First-principles data

At the LDA level, a Br atom occupying a Se lattice site (Br_Se) (site 5 of 6) in HfZrTiSe6 [P3m1] (dopant: Br, 4.17%) shows a density of states within about 0.4 eV of the Fermi level of 0.266 states/eV per atom.

According to LDA, a (010) slab of ordered Sn0.5Ge0.5 [P21/m] (4.4-Å-thick slab passivated with hydrogen) has a theoretical smallest direct gap of 1.699 eV.